Simulation summary

| Compound | Symmetry | Case | Method | Remark | Result |
|---|---|---|---|---|---|
| ThCs2IBr5 | No. 107 | - | BEEF-vdW | doubtful | hole effective mass (harmonic mean over directions) 1.428 m0 |
| Cs2AuBr7 | I4/mmm | - | r²SCAN+D3(BJ)+SOC | doubtful | hole effective mass (harmonic mean over directions) 1.169 m0 |
| InGa5Al2As8 | C2 | - | r²SCAN+rVV10 | - | hole effective mass (harmonic mean over directions) 0.160 m0; mixing energy relative to In3AlAs4 and Ga3AlAs4 in the I-42m structure 7.631 meV/atom |
| ZrMgLiNaSe4 | No. 10 | - | hybrid DFT (HSE06) | - | hole effective mass (harmonic mean over directions) 0.470 m0; mixing energy relative to Na2MgZrSe4 and Li2MgZrSe4 in the P2/m structure 19.12 meV/atom |
| CoSeBr | No. 12 | two-dimensional crystal, 3-layer-thick film | rVV10 | - | hole effective mass (harmonic mean over directions) 2.175 m0 |
| In2ScYN4 | No. 99 | - | DFT (PBEsol) | doubtful | hole effective mass (harmonic mean over directions) 0.761 m0 |
| Y3Sc2InN6 | Pmm2 | - | DFT-LDA | - | hole effective mass (harmonic mean over directions) 0.388 m0 |
| CaCuTeF | P4/nmm | - | SOGGA | - | hole effective mass (harmonic mean over directions) 0.440 m0 |
| K2HfH2F4 | Amm2 | - | rSCAN | doubtful | hole effective mass (harmonic mean over directions) 3.034 m0 |
| Cd2ZnBeSeTe3 | No. 8 | - | HISS | - | hole effective mass (harmonic mean over directions) 0.314 m0; G_Hill 22.31 GPa; E_Hill 58.42 GPa; frequency of the highest optical mode at Γ in the computed cell 428.9 1/cm; mixing energy relative to BeZn3SeTe3 and BeCd3SeTe3 in the Cm structure 7.459 meV/atom; isotropic Poisson ratio (VRH) 0.309 |
| AuLaS2 | No. 51 | - | MS1 | doubtful: the gap is so narrow that the bands may be inverted | hole effective mass (harmonic mean over directions) 0.494 m0 |
| Os4Sb4TeS3 | No. 1 | - | MS-PBEl | - | hole effective mass (harmonic mean over directions) 0.803 m0 |
| Pb5Se4Te | Immm | - | BEEF-vdW | - | hole effective mass (harmonic mean over directions) 0.130 m0 |
| TiP2S6 | R3 | sheet, 1 layer | rVV10 | - | hole effective mass (harmonic mean over directions) 1.105 m0 |
| H4Hg2N2BrCl | Pmm2 | - | SG4 | doubtful | hole effective mass (harmonic mean over directions) 0.822 m0 |
| In3GaS6 | P1 | - | DFT (r2SCAN) | doubtful | hole effective mass (harmonic mean over directions) 0.886 m0 |